zinc-blende GaAs in F-43m, S on As's site next to a vacancy of Ga, charge -1, spin 1/2, about Cs symmetry, nucleus: As with 4 Ga at 2.45 to 2.47 Å, 4.16 Å from the atom with the most spin, mean of 2 alike; DFT-HSE06 (remark: rough, as it's sensitive to the k-mesh); quadrupole coupling eQVzz/h of ⁷⁵As: -6.06 MHz; field-gradient asymmetry η: 0.75